Fe3Co2Pd [P4/mmm], (110) surface, 7.7 Å film; DFT-PBEsol; average nearest-neighbor distance ⟨d$_{NN}$⟩: 2.398 angstrom; geometric slab thickness excluding atomic radii: 5.933 angstrom; min. internuclear distance: 2.322 angstrom
Pt$_4$Cu$_5$ (001) [I4/mmm], film thickness 5.7 Å; DFT-r2SCAN; average nearest-neighbor distance ⟨d$_{NN}$⟩: 2.551 angstrom; geometric slab thickness excluding atomic radii: 3.832 angstrom; min. internuclear distance: 2.535 angstrom
CaAlGeO4F [C2/c]; DFT-r2SCAN; bulk elastic modulus: 124 GPa
LaPd$_4$Sn$_6$ (001) [I$\bar{4}$2m], film thickness 15.0 Å; MACE-MPA-0 (machine-learned potential); surface energy σ: 0.60 J m-2
Heusler MnCu$_2$In, Re substitutional on Mn, site fraction 1/8; DFT-PBEsol; electronic density of states near the Fermi level (within about 0.4 eV): 0.382 states/eV per atom; spin polarization near E$_F$: -19.60 %; maximum local spin moment: 3.718 μB
orthorhombic CaGe$_2$O$_5$, In substitutional on Ge (6-fold site), site fraction 1/8; DFT-HSE06; calculated largest gap near E$_F$: 3.456 eV; total magnetization of the cell: 1 μB; maximum local spin moment: 0.315 μB
Ag5SnSe6 [C2/m], neutral Se-on-Ag antisite (site 2 of 3), 36-atom cell, from the pure elements; DFT-PBEsol; formation energy: 0.25 eV
Bi$_2$AsTe (10$\bar{1}$0) [R$\bar{3}$m], film thickness 5.2 Å; DFT-r2SCAN (remark: doubtful); electronic density of states near the Fermi level (within about 0.2 eV): 0.245 states/eV per atom
VAu [P2$_1$/m]; DFT-r2SCAN; cell volume per atom: 15.5 A^3/atom
Mg$_2$PdIn [P4/mmm]; DFT-PBEsol (remark: doubtful: the cell and its end members may not have kept one structure); alloy formation enthalpy from the Pm$\bar{3}$m parent compounds Pd$_3$In and Mg$_3$In: -168.0 meV/atom
Fr$_3$IrF$_6$ (110) [Fm$\bar{3}$m], film thickness 10.2 Å; DFT-HSE06; EA: 1.76 eV
RbAuCdS$_2$ (001) [Pcca], film thickness 7.0 Å; DFT-PBEsol; calculated energy gap: 1.89 eV [experiment: bulk RbAuCdS2 (orthorhombic): band gap = 2.81 eV]